Calculated properties

r2SCAN meta-GGA predicts that wurtzite ZnTe in P63mc (+1.5% uniaxial strain along [0001]) has a cell length a of 4.300 Å, a cell parameter along the c axis of 7.202 Å, a D_calc of 5.558 g/cc, a nearest-neighbor distance averaged over all atoms of 2.651 Å, a shortest Te–neighbor distance in the first coordination shell of 2.651 Å and a distance from tellurium to the furthest atom in its first coordination sphere of 2.671 Å. In the lab, unstrained ZnTe (F-43m) shows a density of 5.636 g/cm³ (300 K). In the lab, unstrained ZnTe (hexagonal high-temperature form, P63mc) shows a = 4.31, c = 7.09 Å (high-temperature form, above 430 C).

Stillinger-Weber (force field) gives Zn2Hg4Se3S3 in P1 an arithmetic mean of the Voigt and Reuss shear moduli of 24.76 GPa, a Young's modulus (Voigt–Reuss–Hill average) of 66.06 GPa, a ν (Hill average) of 0.334, a longitudinal sound velocity vl (polycrystalline) of 3.742 km/s, an aggregate shear-wave velocity VS of 1.869 km/s and an elastic Debye temperature θD of 214.3 K.

GFN1-xTB (tight binding) predicts that In5NP2As2 in R3m (-2.4% (0001) biaxial strain) (remark: without LO-TO splitting) has a highest phonon wavenumber at q = 0 (without LO–TO splitting) of 446 cm^-1.

HLE17 gives Zr2Pt2GeC in R3m a me* of 0.11 m_e.